We ran OFR2 on hexagonal Ni₃Sn in P6₃/mmc, no. 194 and found that its density is 9.83 g/cm³ and its states at Fermi level is 0.53 per eV per atom.